Q: What does r²SCAN+rVV10 give for Ga2TeSe4 (space group I4/m)?
A: The average Bader charge of Ga is 1.06 e, the average Bader charge of Te is 0.46 e and the average Bader charge of Se is -0.65 e.

Task: estimate the r2SCAN result for Y2CS (space group P6_3/mmc).
Answer: average Bader charge of Y 1.88 e, average Bader charge of C -2.29 e and average Bader charge of S -1.46 e

Task: estimate the r²SCAN+rVV10 result for SrTe3 (space group P4/mmm).
Answer: average Bader charge of Sr 1.47 e and average Bader charge of Te -0.49 e

Q: What does r2SCAN give for Hf2V4Al3C3 (space group C2/c)?
A: The average Bader charge of Hf is 1.60 e, the average Bader charge of V is 1.03 e, the average Bader charge of Al is -0.55 e and the average Bader charge of C is -1.90 e.

Q: What does r²SCAN+rVV10 give for La2C (space group R-3m)?
A: The average Bader charge of La is 0.98 e and the average Bader charge of C is -1.96 e.

Task: estimate the r2SCAN result for Nb10Ge6C (space group P-31m).
Answer: average Bader charge of Nb 0.93 e, average Bader charge of Ge -1.24 e and average Bader charge of C -1.82 e

Q: What does r²SCAN+rVV10 give for NaLiPbCl4 (space group Imma)?
A: The average Bader charge of Na is 0.88 e, the average Bader charge of Li is 0.91 e, the average Bader charge of Pb is 1.31 e and the average Bader charge of Cl is -0.78 e.

Q: What does r²SCAN+rVV10 give for C14H8Cl2F4Hg2O2 (space group Cc)?
A: The average Bader charge of Hg is 0.74 e, the average Bader charge of H is 0.07 e, the average Bader charge of C is 0.29 e, the average Bader charge of O is -1.19 e, the average Bader charge of Cl is -0.52 e and the average Bader charge of F is -0.68 e.

Q: What does r2SCAN give for SrPd2P2 (space group I4/mmm)?
A: The average Bader charge of Sr is 1.40 e, the average Bader charge of Pd is -0.22 e and the average Bader charge of P is -0.48 e.

Task: estimate the r2SCAN result for Sc5Ga (space group Cm).
Answer: average Bader charge of Sc 0.42 e and average Bader charge of Ga -2.09 e

Task: estimate the r²SCAN+rVV10 result for K3InBr6 (space group P21/c).
Answer: average Bader charge of K 0.85 e, average Bader charge of In 1.56 e and average Bader charge of Br -0.68 e

Q: What does r2SCAN give for Sr2Zn3InGe4 (space group P-4m2)?
A: The average Bader charge of Sr is 1.41 e, the average Bader charge of Zn is 0.06 e, the average Bader charge of In is 0.25 e and the average Bader charge of Ge is -0.81 e.

Q: What does r2SCAN give for Sc6RuIn2 (space group P-62m)?
A: The average Bader charge of Sc is 1.32 e, the average Bader charge of Ru is -3.45 e and the average Bader charge of In is -2.24 e.

Task: estimate the r2SCAN result for Co2Ni4Pt3 (space group C2/m).
Answer: average Bader charge of Co 0.46 e, average Bader charge of Ni 0.23 e and average Bader charge of Pt -0.61 e

Q: What does r²SCAN+rVV10 give for RbHgCl2F (space group P2_1/m)?
A: The average Bader charge of Rb is 0.89 e, the average Bader charge of Hg is 1.01 e, the average Bader charge of Cl is -0.58 e and the average Bader charge of F is -0.73 e.

Q: What does r2SCAN give for MnRh6SiAs3 (space group P-6m2)?
A: The average Bader charge of Mn is 1.05 e, the average Bader charge of Rh is -0.29 e, the average Bader charge of Si is 0.82 e and the average Bader charge of As is -0.04 e.

Task: estimate the r2SCAN result for Rb3PO4 (rubidium phosphate) (space group Pnma).
Answer: average Bader charge of Rb 0.86 e, average Bader charge of P 3.83 e and average Bader charge of O -1.60 e

Q: What does r2SCAN give for Y3Ru2Ga4 (space group C2/m)?
A: The average Bader charge of Y is 1.66 e, the average Bader charge of Ru is -1.18 e and the average Bader charge of Ga is -0.65 e.

Q: What does r2SCAN give for Mg3Zr2TiN6 (space group C2/m)?
A: The average Bader charge of Mg is 1.72 e, the average Bader charge of Zr is 2.32 e, the average Bader charge of Ti is 2.07 e and the average Bader charge of N is -1.98 e.

Task: estimate the r2SCAN result for ScMn5Pt6 (space group Cmmm).
Answer: average Bader charge of Sc 1.66 e, average Bader charge of Mn 0.93 e and average Bader charge of Pt -1.05 e

Task: estimate the r2SCAN result for Ba2Ag3Ga4Sn (space group P-4m2).
Answer: average Bader charge of Ba 1.25 e, average Bader charge of Ag -0.58 e, average Bader charge of Ga -0.12 e and average Bader charge of Sn -0.26 e

Q: What does r2SCAN give for AgSb2O6 (space group C2/m)?
A: The average Bader charge of Ag is 1.16 e, the average Bader charge of Sb is 3.04 e and the average Bader charge of O is -1.21 e.

Task: estimate the r2SCAN result for Y3ScRu4 (space group P4/mmm).
Answer: average Bader charge of Y 1.48 e, average Bader charge of Sc 1.51 e and average Bader charge of Ru -1.49 e

Task: estimate the r²SCAN+rVV10 result for C5H4AgN2O6Re (space group P21/c).
Answer: average Bader charge of Ag 0.72 e, average Bader charge of Re 2.92 e, average Bader charge of C 0.79 e, average Bader charge of O -1.04 e, average Bader charge of N -1.27 e and average Bader charge of H 0.29 e